DFT results

Compound & System & Method & Remark & Relaxed depth of the Ne that stays (below the host's highest atom, negative above it) [Å] & Distance from the Ne that stays to the nearest Si atom (after relaxing) [Å] & Number of the slab's bonds left broken (between the atoms that remain, after relaxing) & Number of new bonds in the slab (between the atoms that remain, after relaxing) \\
\hline
pristine Si(100) in the p(2×2) asymmetric-dimer structure & one impact of a neutral 50 eV Ne atom, incidence along the surface normal, lateral distance 1.79 Å to an Si atom at the top and 0.84 Å to an Si atom 1.4 Å below the top, slab temperature 0 K & r2SCAN molecular dynamics & not checked against measurements; not converged with the k-mesh; one trajectory, not a mean & 3.8 & 2.71 & 14 & 22 \\